First-principles data

| Compound | Symmetry | Case | Method | Result |
|---|---|---|---|---|
| cubic IrSn₂ | Fm3̄m | - | MS2 | density of states within about 0.2 eV of the Fermi energy 0.402 states/eV per atom; average v_F 7.967 10⁵ m/s |
| orthorhombic RaAg₂SiS₄ | I222 | lattice fixed to that of RaAg₂SiSe₄ | r2SCAN meta-GGA | avg. NN distance r_NN 2.415 Å; avg. NN distance at the S site (2 neighbors) 2.338 Å |